Calculated properties

Si(110), with one H on each top Si atom, reaction Si-H* + Ge2H6 → Si-GeH3* + GeH4, 1.25 nm² cell, gas at 10 Pa; transition-state theory on HSE06-D3(BJ)//r2SCAN+rVV10 (remark: r2SCAN+rVV10 missed its lab check on sticking probabilities; a lower path may exist; with estimated vibrations); Arrhenius activation energy at 250 °C, relative to the adsorbed state: 2.40 eV; lg(k/s⁻¹) for the reaction starting from the adsorbed state, 250 °C: -11.0; log10 of the reaction probability at 250 °C: -23.8
rutile SnO$_{2}$(110) with 4.7 nm⁻² terminal OH and 4.7 nm⁻² bridging OH, reaction Ru(tmm)(CO)3 → Ru(tmm)(CO)2* + CO (Ru(tmm)(CO)3 = tricarbonyl(trimethylenemethane)ruthenium) at a full inhibitor layer of (dimethylamino)trimethylsilane (bound by SiMe3(NMe2) + H* → SiC3H9* + C2H7N; 2.3 per nm²), less one molecule per cell,, surface cell area 1.29 nm², p = 10 Pa; transition-state theory on HSE06-D3(BJ)//r2SCAN+rVV10 (remark: not checked against measurements; an unconfirmed saddle; sensitive to the slab's thickness; with estimated vibrations); Arrhenius activation energy at 250 °C, relative to the adsorbed state: 1.83 eV; lg(k/s⁻¹) for the reaction starting from the adsorbed state, 250 °C: -3.7; log10(k$_{rev}$/s⁻¹) at 250 °C: 8.7; log10 of the reaction probability at 250 °C: -15.1